Simulation summary

Crystal & System & Functional & Remark & Result \\
\hline
bare silicon (001) wafer surface, 2×1 reconstructed & reaction P(SiH3)3(g) → P(SiH3)2* + SiH3* (dissociative adsorption; the two halves go to the two atoms of one dimer) at whichever two nearby dimer atoms give the lowest path (bare Si and bare Si), lateral cell area of 2.36 nm² & rev-vdW-DF2//r2SCAN+rVV10 & r2SCAN+rVV10 missed its lab check on barriers; a lower path may exist & E_a from the adsorbed state 0.41 eV; ΔE‡ measured from the infinitely separated reactants -1.22 eV; activation energy of the reverse reaction 1.25 eV \\
OH-terminated amorphous SiO₂ (4.1 OH nm⁻²) & etch step (*O)2SiF2 + FNO(g) → (*O)SiF3 + *ONO (FNO breaking the Si-O back bond; once the site has reacted with 1 HF), central Si with r(Si–F) = 1.57, 1.58 Å and r(Si–O) = 1.60, 1.61 Å before reaction, scissile bond 1.61 Å, A_cell = 1.45 nm² & HSE06-D3(BJ)//r2SCAN+rVV10 with a CCSD(T) cluster correction & r2SCAN+rVV10 missed its lab check on barriers; a lower path may exist; one patch of a glass that a learned potential made; one site of one small amorphous model; the surface is metastable, as it has a lower form & E_a (from the adsorbed state) 0.52 eV; transition-state energy minus the sum of the isolated reactant energies 0.07 eV; reverse barrier height 0.49 eV \\
H-covered Si(110) surface, apart from the reacting sites & reaction C2H2(g) → C2H2* (addition to dangling bonds; one C atom bonds to each site) at two top atoms that surface each other across a trough (bare Ge and bare Ge), lateral cell area of 1.25 nm² & RPBE//r2SCAN+rVV10 & r2SCAN+rVV10 missed its lab check on barriers; a lower path may exist & E_a from the adsorbed state 0.17 eV; ΔE‡ measured from the infinitely separated reactants 0.27 eV; activation energy of the reverse reaction 1.73 eV; effective energy barrier (largest climb from any state to any later state on the path) 0.27 eV \\